Within MACE-MPA-0 (machine-learned potential), SrIrNiB2 [I-4m2, no. 119] is found to have a lowest zone-centre optic mode frequency (negative when imaginary) of 90.47 1/cm.
Within DFT-LDA, Ta3Be2 [P4/mbm, no. 127] is found to have an atomic volume of 13 Å^3/atom.
Li2CdSnBr6 [R3, no. 146] was studied in DFT (PBEsol), where its atomic volume equals 27 Å^3/atom.
Zn6S2TeSe3 [P1, no. 1] was studied in DFT (PBEsol), where its effective mass of electrons equals 0.11 m_0.
NbTe2IBr [P-1] was studied in r²SCAN+D3(BJ), where its mass density equals 5.944 g cm⁻³, its mean nearest-neighbor separation equals 2.781 Å, its cell length a equals 7.056 Å, its length of lattice vector b equals 7.057 Å, its c-axis length equals 7.888 Å and its Te-site bond distance averaged over the first neighbor shell equals 2.649 Å.
Within SevenNet-0 (machine-learned potential), AgMg2GaO4 [I-42m] is found to have an E_f of -1.9 eV/atom.
Within PBEsol+U, ordered Mg0.75Zn0.25O [Pm-3m, no. 221] is found to have a computed VBM–CBM gap of 2.6 eV.
Within hybrid DFT (HSE06), Ba3Sc4O9 [R-3m, no. 166] is found to have a computed VBM–CBM gap of 5.0 eV.
Within hybrid DFT (HSE06), Ca4AlGa3O10 [Fmm2, no. 42] is found to have an E_f of -2.6 eV/atom.
Al4NP2As [P-4m2, no. 115] was studied in DFT (PBEsol) (remark: doubtful), where its mh* (harmonic average over directions) equals 0.305 m_0.
Ta2TiNi6Al3 [Immm, no. 71] was studied in hybrid DFT (HSE06), where its computed VBM–CBM gap equals 0.0 eV.
NbW2C2 [R-3m, no. 166] was studied in r²SCAN+SOC, where its atomic volume equals 12 Å^3/atom.
Within hybrid DFT (HSE06), YSc3Al2N6 [P2/m] is found to have an average nearest-neighbor distance at the 6-coordinate Al site of 2.193 Å.
Within hybrid DFT (HSE06), K3MgCoBiO6 [C2, no. 5] is found to have a computed VBM–CBM gap of 2.4 eV.
Within hybrid DFT (HSE06), Ti3InN [Pmmm] (remark: doubtful: it includes the strain energy of another functional's geometry) is found to have an E_f of -0.9 eV/atom.
CsCuI2 [P4/nmm] was studied in PET-MAD-S 1.6 (machine-learned potential), where its E_f equals -1.1 eV/atom.